Calculated properties

## amorphous In-Ga-Zn oxide (In:Ga:Zn = 2:2:1), In atom (neighbours O at 2.07, 2.11, 2.11, 2.22 and 2.22 Å; nearest metal Ga at 3.27 Å; 2.59 Å from the defect) at interstitial H (charge +1; as a hydroxyl; nearest metals In at 2.6 Å, In at 2.8 Å, In at 2.9 Å, In at 3.0 Å and Ga at 3.1 Å)
r²SCAN results
remark: not checked against measurements; a learned potential made the glass; without the cell's charged background, about 0.2 eV higher per unit of positive charge; with the core hole its sign may differ
initial-state In 1s binding-energy shift (relative to its element's mean in the defect-free film): 0.38 eV
initial-state In 1s binding-energy shift (relative to the same atom without the defect): 0.42 eV

## a-In–Ga–Zn–O with cation ratio In:Ga:Zn = 3:1:1, In atom (with a share of the trapped electrons; neighbours O at 2.10, 2.16, 2.27 and 2.47 Å; nearest metal Zn at 2.61 Å; 3.24 Å from the defect) at interstitial H (charge -1; as a hydroxyl; nearest metals In at 2.7 Å, In at 2.8 Å, In at 2.9 Å, In at 3.0 Å and Zn at 3.1 Å)
r²SCAN results
remark: not checked against measurements; a learned potential made the glass; metals trap two of the electrons, and in HSE06 such forms are almost never as stable as charge +1; includes a lasting rearrangement of the glass; without the cell's charged background, about 0.2 eV higher per unit of positive charge; with the core hole its sign may differ
initial-state In 1s binding-energy shift (relative to its element's mean in the defect-free film): 0.15 eV
initial-state In 1s binding-energy shift (relative to the same atom without the defect): -0.14 eV

## amorphous In-Ga-Zn oxide (In:Ga:Zn = 5:1:6), In atom (bonded to 4 O; 3.56 Å from the defect) at interstitial H (charge -1; as a hydroxyl; nearest metals Zn at 2.4 Å, Zn at 2.5 Å, In at 2.7 Å, Zn at 2.9 Å and Zn at 3.3 Å)
r²SCAN results
remark: not checked against measurements; a learned potential made the glass; it may ionize in a larger cell; metals trap two of the electrons, and in HSE06 such forms are almost never as stable as charge +1; without the cell's charged background, about 0.2 eV higher per unit of positive charge; with the core hole its sign may differ
initial-state In 1s binding-energy shift (relative to its element's mean in the defect-free film): 0.33 eV
initial-state In 1s binding-energy shift (relative to the same atom without the defect): 0.09 eV

## a-In-Zn-O (cation ratio In:Zn = 1:1), In atom (neighbours O at 2.15, 2.16, 2.19, 2.20, 2.24 and 2.54 Å; nearest metal Zn at 3.18 Å; 3.71 Å from the defect) at interstitial H (charge +1; as a hydroxyl; nearest metals In at 2.5 Å, In at 2.7 Å, In at 2.7 Å, Zn at 2.8 Å and Zn at 2.9 Å)
r²SCAN results
remark: not checked against measurements; a learned potential made the glass; includes a lasting rearrangement of the glass; without the cell's charged background, about 0.2 eV higher per unit of positive charge; with the core hole its sign may differ
initial-state In 1s binding-energy shift (relative to its element's mean in the defect-free film): -0.03 eV
initial-state In 1s binding-energy shift (relative to the same atom without the defect): 0.30 eV

## a-InGaZnO4 (cooling rate 270 K/ps), In atom (with a share of the trapped electrons; neighbours O at 2.16, 2.20, 2.25 and 2.30 Å; nearest metal Zn at 2.64 Å; 5.22 Å from the defect) at interstitial H (charge -1; as a hydroxyl; nearest metals Ga at 2.5 Å, Ga at 2.6 Å, Zn at 2.6 Å, Ga at 2.8 Å and Zn at 2.9 Å)
r²SCAN results
remark: not checked against measurements; a learned potential made the glass; it may ionize in a larger cell; metals trap two of the electrons, and in HSE06 such forms are almost never as stable as charge +1; without the cell's charged background, about 0.2 eV higher per unit of positive charge; with the core hole its sign may differ
initial-state In 1s binding-energy shift (relative to its element's mean in the defect-free film): -0.11 eV
initial-state In 1s binding-energy shift (relative to the same atom without the defect): -0.49 eV

## a-In–Ga–Zn–O with cation ratio In:Ga:Zn = 2:1:2, In atom (bonded to 5 O; 3.48 Å from the defect) at an O vacancy (charge +2; the missing O was bonded to 2 Ga and 1 Zn; nearest metals Zn at 2.1 Å, Ga at 2.3 Å, Ga at 2.8 Å, Zn at 3.1 Å and In at 3.1 Å)
r²SCAN results
remark: not checked against measurements; a learned potential made the glass; without the cell's charged background, about 0.2 eV higher per unit of positive charge; with the core hole its sign may differ
initial-state In 1s binding-energy shift (relative to its element's mean in the defect-free film): 0.26 eV
initial-state In 1s binding-energy shift (relative to the same atom without the defect): -0.17 eV

## a-In–Ga–Zn–O with cation ratio In:Ga:Zn = 3:2:1, In atom (bonded to 6 O; 2.32 Å from the defect) at an O vacancy (charge 0; the missing O was bonded to 2 In and 2 Ga; nearest metals In at 1.9 Å, Ga at 2.2 Å, In at 2.3 Å, Ga at 2.4 Å and In at 2.9 Å)
r²SCAN results
remark: not checked against measurements; a learned potential made the glass; with the core hole its sign may differ
initial-state In 1s binding-energy shift (relative to its element's mean in the defect-free film): 0.65 eV
initial-state In 1s binding-energy shift (relative to the same atom without the defect): 0.50 eV

## amorphous In-Zn oxide (In:Zn = 2:1), In atom (bonded to 6 O; 3.72 Å from the defect) at interstitial H (charge -1; as a hydroxyl; nearest metals In at 2.6 Å, Zn at 2.7 Å, In at 2.7 Å, In at 2.7 Å and Zn at 2.8 Å)
r²SCAN results
remark: not checked against measurements; a learned potential made the glass; it may ionize in a larger cell; metals trap two of the electrons, and in HSE06 such forms are almost never as stable as charge +1; without the cell's charged background, about 0.2 eV higher per unit of positive charge; with the core hole its sign may differ
initial-state In 1s binding-energy shift (relative to its element's mean in the defect-free film): 0.03 eV
initial-state In 1s binding-energy shift (relative to the same atom without the defect): -0.07 eV

## a-In–Ga–Zn–O with cation ratio In:Ga:Zn = 1:1:4, In atom (with a share of the trapped electrons; neighbours O at 2.14, 2.15, 2.30 and 2.46 Å; nearest metal In at 2.79 Å; 4.9 Å from the defect) at interstitial H (charge -1; as a hydroxyl; nearest metals In at 2.5 Å, Zn at 2.7 Å, Zn at 2.7 Å, Zn at 2.7 Å and Zn at 2.7 Å)
r²SCAN results
remark: not checked against measurements; a learned potential made the glass; metals trap two of the electrons, and in HSE06 such forms are almost never as stable as charge +1; includes a lasting rearrangement of the glass; without the cell's charged background, about 0.2 eV higher per unit of positive charge; with the core hole its sign may differ
initial-state In 1s binding-energy shift (relative to its element's mean in the defect-free film): 0.33 eV
initial-state In 1s binding-energy shift (relative to the same atom without the defect): -0.06 eV

## amorphous In-Ga-Zn oxide (In:Ga:Zn = 2:1:1), In atom (bonded to 6 O; 2.87 Å from the defect) at interstitial H (charge +1; as a hydroxyl; nearest metals In at 2.6 Å, Ga at 2.6 Å, In at 2.7 Å, Ga at 2.8 Å and In at 2.8 Å)
r²SCAN results
remark: not checked against measurements; a learned potential made the glass; without the cell's charged background, about 0.2 eV higher per unit of positive charge; with the core hole its sign may differ
initial-state In 1s binding-energy shift (relative to its element's mean in the defect-free film): 0.21 eV
initial-state In 1s binding-energy shift (relative to the same atom without the defect): 0.29 eV

## In2O3 in the amorphous state, In atom (bonded to 6 O; 3.54 Å from the defect) at interstitial H (charge -1; as a hydroxyl; nearest metals In at 2.6 Å, In at 2.7 Å, In at 3.0 Å, In at 3.2 Å and In at 3.2 Å)
r²SCAN results
remark: not checked against measurements; a learned potential made the glass; it may ionize in a larger cell; metals trap two of the electrons, and in HSE06 such forms are almost never as stable as charge +1; includes a lasting rearrangement of the glass; without the cell's charged background, about 0.2 eV higher per unit of positive charge; with the core hole its sign may differ
initial-state In 1s binding-energy shift (relative to its element's mean in the defect-free film): -0.12 eV
initial-state In 1s binding-energy shift (relative to the same atom without the defect): 0.04 eV

## a-In–Ga–Zn–O with cation ratio In:Ga:Zn = 4:1:1, In atom (bonded to 5 O; to 4 O without the defect; 2.89 Å from the defect) at interstitial H (charge -1; as H on metal; nearest metals In at 1.9 Å, In at 2.1 Å, In at 2.9 Å, In at 3.0 Å and Zn at 3.4 Å)
r²SCAN results
remark: not checked against measurements; a learned potential made the glass; usually not the lowest form at this charge; without the cell's charged background, about 0.2 eV higher per unit of positive charge; with the core hole its sign may differ
initial-state In 1s binding-energy shift (relative to its element's mean in the defect-free film): 0.12 eV
initial-state In 1s binding-energy shift (relative to the same atom without the defect): -0.32 eV

## a-In-Zn-O (cation ratio In:Zn = 5:1), In atom (bonded to 5 O; to 4 O without the defect; 3.42 Å from the defect) at an O vacancy (charge +2; the missing O was bonded to 4 In; nearest metals In at 2.1 Å, In at 2.2 Å, In at 2.3 Å, In at 2.3 Å and In at 3.4 Å)
r²SCAN results
remark: not checked against measurements; a learned potential made the glass; includes a lasting rearrangement of the glass; without the cell's charged background, about 0.2 eV higher per unit of positive charge; with the core hole its sign may differ
initial-state In 1s binding-energy shift (relative to its element's mean in the defect-free film): 0.56 eV
initial-state In 1s binding-energy shift (relative to the same atom without the defect): 0.16 eV

## a-In–Ga–Zn–O with cation ratio In:Ga:Zn = 1:3:2, In atom (bonded to 5 O; to 6 O without the defect; 2.69 Å from the defect) at an O vacancy (charge 0; the missing O was bonded to 1 In, 1 Ga and 2 Zn; nearest metals Ga at 1.5 Å, Zn at 1.5 Å, Zn at 2.3 Å, In at 2.7 Å and Ga at 3.4 Å)
r²SCAN results
remark: not checked against measurements; a learned potential made the glass; with the core hole its sign may differ
initial-state In 1s binding-energy shift (relative to its element's mean in the defect-free film): 0.20 eV
initial-state In 1s binding-energy shift (relative to the same atom without the defect): 0.06 eV

## a-In–Ga–Zn–O with cation ratio In:Ga:Zn = 4:2:3, In atom (bonded to 5 O; 3.83 Å from the defect) at interstitial H (charge -1; as H on metal; nearest metals Zn at 1.6 Å, In at 1.9 Å, In at 2.4 Å, In at 3.1 Å and In at 3.2 Å)
r²SCAN results
remark: not checked against measurements; a learned potential made the glass; usually not the lowest form at this charge; includes a lasting rearrangement of the glass; without the cell's charged background, about 0.2 eV higher per unit of positive charge; with the core hole its sign may differ
initial-state In 1s binding-energy shift (relative to its element's mean in the defect-free film): -0.06 eV
initial-state In 1s binding-energy shift (relative to the same atom without the defect): -0.29 eV

## a-In-Ga-O (cation ratio In:Ga = 1:2), In atom (bonded to 6 O; 3.95 Å from the defect) at interstitial H (charge -1; as H on metal; nearest metals In at 1.8 Å, Ga at 2.1 Å, Ga at 3.1 Å, Ga at 3.4 Å and Ga at 3.7 Å)
r²SCAN results
remark: not checked against measurements; a learned potential made the glass; usually not the lowest form at this charge; without the cell's charged background, about 0.2 eV higher per unit of positive charge; with the core hole its sign may differ
initial-state In 1s binding-energy shift (relative to its element's mean in the defect-free film): -0.68 eV
initial-state In 1s binding-energy shift (relative to the same atom without the defect): -0.16 eV

## a-In-Ga-O (cation ratio In:Ga = 3:1), In atom (bonded to 5 O; 3.52 Å from the defect) at an O vacancy holding two H (charge +2; as one H on metal and a hydroxyl; the missing O was bonded to 3 In; nearest metals In at 1.8 Å, In at 2.2 Å, In at 2.3 Å, In at 3.7 Å and In at 3.7 Å)
r²SCAN results
remark: not checked against measurements; a learned potential made the glass; without the cell's charged background, about 0.2 eV higher per unit of positive charge; with the core hole its sign may differ
initial-state In 1s binding-energy shift (relative to its element's mean in the defect-free film): 0.05 eV
initial-state In 1s binding-energy shift (relative to the same atom without the defect): 0.27 eV

## a-In-Ga-O (cation ratio In:Ga = 1:1), In atom (bonded to 7 O; 2.61 Å from the defect) at an O vacancy holding two H (charge +2; as one H on metal and a hydroxyl; the missing O was bonded to 1 In and 2 Ga; nearest metals Ga at 1.6 Å, In at 2.1 Å, Ga at 2.7 Å, Ga at 3.0 Å and In at 3.2 Å)
r²SCAN results
remark: not checked against measurements; a learned potential made the glass; without the cell's charged background, about 0.2 eV higher per unit of positive charge; with the core hole its sign may differ
initial-state In 1s binding-energy shift (relative to its element's mean in the defect-free film): 0.07 eV
initial-state In 1s binding-energy shift (relative to the same atom without the defect): 0.27 eV

## a-In–Ga–Zn–O with cation ratio In:Ga:Zn = 10:1:1, In atom (neighbours O at 2.00, 2.06, 2.11 and 2.23 Å; nearest metal In at 3.28 Å; 2.29 Å from the defect) at an O vacancy (charge +2; the missing O was bonded to 4 In; nearest metals In at 2.1 Å, In at 2.3 Å, In at 2.7 Å, In at 2.9 Å and In at 3.2 Å)
r²SCAN results
remark: not checked against measurements; a learned potential made the glass; without the cell's charged background, about 0.2 eV higher per unit of positive charge; with the core hole its sign may differ
initial-state In 1s binding-energy shift (relative to its element's mean in the defect-free film): 0.64 eV
initial-state In 1s binding-energy shift (relative to the same atom without the defect): 0.71 eV

## a-In–Ga–Zn–O with cation ratio In:Ga:Zn = 1:1:2, In atom (bonded to 5 O; 3.90 Å from the defect) at interstitial H (charge -1; as H on metal; nearest metals Zn at 1.7 Å, Zn at 1.7 Å, Zn at 2.7 Å, In at 2.9 Å and Zn at 3.0 Å)
r²SCAN results
remark: not checked against measurements; a learned potential made the glass; usually not the lowest form at this charge; without the cell's charged background, about 0.2 eV higher per unit of positive charge; with the core hole its sign may differ
initial-state In 1s binding-energy shift (relative to its element's mean in the defect-free film): 0.08 eV
initial-state In 1s binding-energy shift (relative to the same atom without the defect): 0.08 eV

## a-In-Ga-O (cation ratio In:Ga = 1:5), In atom (bonded to 6 O; 2.47 Å from the defect) at interstitial H (charge -1; as H on metal; nearest metals Ga at 1.6 Å, In at 2.5 Å, Ga at 3.0 Å, Ga at 3.2 Å and Ga at 3.5 Å)
r²SCAN results
remark: not checked against measurements; a learned potential made the glass; usually not the lowest form at this charge; without the cell's charged background, about 0.2 eV higher per unit of positive charge; with the core hole its sign may differ
initial-state In 1s binding-energy shift (relative to its element's mean in the defect-free film): -0.18 eV
initial-state In 1s binding-energy shift (relative to the same atom without the defect): 0.13 eV